## γ-CuI (F-43m), -1.5% biaxial strain in the (111) plane
PET-OMAD-S (machine-learned potential) results
strain energy E_s: 3.126 meV per atom
half-trace of the in-plane stress tensor (compression negative): -1.268 GPa